compound & symmetry & method & mean on-site force constant Φ$_{ii}$ of Mg [N/m] & mean on-site force constant Φ$_{ii}$ of Mn [N/m] & mean on-site force constant Φ$_{ii}$ of O [N/m] \\
\hline
MgMnO2 & R-3m & r2SCAN+U & 166 & 142 & 158 \\